Calculated properties

Q: What does r2SCAN meta-GGA give for MnFeGa (Pnma)?
A: The Drude plasma energy ħΩ_p is 4.15 eV, the Fermi velocity v_F (rms) is 4.66 ×10⁵ m/s, the ρ_0 × λ is 16.7 ×10⁻¹⁶ Ω m², the minimum plasma energy ħω_p is 3.56 eV, the Drude plasma energy (maximum over directions) is 5.06 eV and the ρλ product along the best axis is 11.9 ×10⁻¹⁶ Ω m².

Task: estimate the r2SCAN meta-GGA result for Y5Ni2Sb (I4/mcm).
Answer: Drude plasma energy ħΩ_p 1.94 eV, Fermi velocity v_F (rms) 2.11 ×10⁵ m/s, ρ_0 × λ 30.3 ×10⁻¹⁶ Ω m², minimum plasma energy ħω_p 1.90 eV, Drude plasma energy (maximum over directions) 2.02 eV and ρλ product along the best axis 30.3 ×10⁻¹⁶ Ω m²